Simulation summary

* ordered AlSe<sub>0.5</sub>S<sub>0.5</sub> (#160), sheet, 3 layers thick: DFT (LDA) cleavage energy 0.16 J/m²